Calculated properties

Os in P63/mmc, free-standing 0.65 nm thick (0001) film, 3 atomic layers, with 7.7 Cl atoms/nm² adsorbed in an ordered layer on the top face
functional: r2SCAN meta-GGA
remark: not checked against measurements; the adsorbed atoms are so close that they probably repel and overlap
E_ads per Cl atom (vs. ½ Cl2, negative = exothermic, ZPE excluded): -1.55 eV

Al3 Sc1 in Pm-3m, suspended (110)-oriented film, 1.3 nm in thickness,, 9 atomic layers, both faces Al-terminated, with 4.2 Cl atoms/nm² adsorbed in an ordered layer on the top face
functional: RPBE on rescaled r2SCAN geometries
remark: not checked against measurements
E_ads per Cl atom (vs. ½ Cl2, negative = exothermic, ZPE excluded): -2.33 eV

Si2 Ti1 in Fddd, suspended (001)-oriented film, 1.07 nm in thickness,, with a the shortest axis and c the longest, 5 atomic layers, with 5.1 Cl atoms/nm² adsorbed in an ordered layer on the top face
functional: RPBE on rescaled r2SCAN geometries
remark: not checked against measurements
E_ads per Cl atom (vs. ½ Cl2, negative = exothermic, ZPE excluded): -2.36 eV

Pt in Fm-3m, free-standing 0.68 nm thick (111) film, 3 atomic layers, with 7.5 Cl atoms/nm² adsorbed in an ordered layer on the top face
functional: r2SCAN on rescaled PBEsol geometries
remark: not checked against measurements; the adsorbed atoms are so close that they probably repel and overlap
E_ads per Cl atom (vs. ½ Cl2, negative = exothermic, ZPE excluded): -1.04 eV